According to HSE06 (partly with r2SCAN force constants) + T-matrix and Boltzmann transport, Na on Si's site in zinc-blende GeSi (F-43m) (ordered model, neutral, 1 unpaired electron, 1e20 defects/cm³) (remark: the same calculation in r2SCAN missed its lab check; leaves out scattering by the defect's spin or reorientation; may not be converged in the phonon mesh; the change in the bonds probably reaches beyond the atoms calculated; rough, as its spin state depends on the k-points; the real, disordered material conducts heat much less well; rough, as an atom is too loosely held to be harmonic) has a κ_lat at room temperature with the defects modeled as pure mass disorder of 132 W/m·K and a LTC at room temperature with the defect modelled solely by changes in interatomic force constants of 30.0 W/m·K.
According to r2SCAN + T-matrix and Boltzmann transport, Mg on In's site in ZnInGaO4 (R3m) (ordered model, charge -1, no free-carrier scattering, 1e20 defects/cm³) (remark: this method missed its lab check on dopants that give free carriers; the defect's scattering is probably a little low; the real, disordered material conducts heat much less well) has a lattice thermal conductivity along the c axis at room temperature of 16.4 W/m·K.